Calculations on KBiCrCl₆ (C2/c, monoclinic) with HSE06 yield a calculated VBM–CBM gap of 3.1 eV.